Computed values

With ωB97X-D3(BJ), we obtain for the gas-phase oxidative addition CuCp + HI → CuHCpI (remark: a species has a lower, rearranged form; a species is a high-lying triplet, not what would really form) a r(I···H) in the product (cleaved bond) of 3.29 Å, an I–H Mayer bond order in the product (broken bond) of 0.04, a d(Cu–I) of the new bond in the product of 2.42 Å, a BO_Mayer(Cu–I) of the new bond in the product of 0.97, a d(Cu–H) of the new bond in the product of 1.55 Å and a BO_Mayer(Cu–H) of the new bond in the product of 0.75.
With ωB97X-D3(BJ), we obtain for the reactant complex of the gas-phase oxidative addition Ir(Me-amd)(CO)2 + HI → IrH(Me-amd)I(CO)2 (singlet; Me-amd: N,N'-dimethylacetamidinate) an I-H bond length (bond that breaks during the reaction) of 1.75 Å, a MBO of the I–H bond that breaks in the reaction of 0.68, a d(Ir–I) for the bond formed by the reaction of 3.56 Å, a MBO(Ir–I) for the bond formed during the reaction of 0.18, a d(Ir–H) for the bond formed by the reaction of 1.86 Å and a MBO(Ir–H) for the bond formed during the reaction of 0.33.